Calculated properties

[r2SCAN meta-GGA] ordered CaPd2Ge0.5Si1.5 [P-4m2]: bulk resistivity times mean free path along the axis where the product is largest = 30.1 ×10⁻¹⁶ Ω m²